Calculated properties

Formula, Case, Theory, Remark, E_TS relative to the gas-phase reactant [eV]
reaction (CH3)2NNH2* → CH3N(CH2)NH2* + H* on Ru(0001) precovered with 1.3 hfac per nm², "1.59 nm² cell, hfac: hexafluoroacetylacetonate", RPBE//rev-vdW-DF2, any barrier to entering the layer is left out, -0.25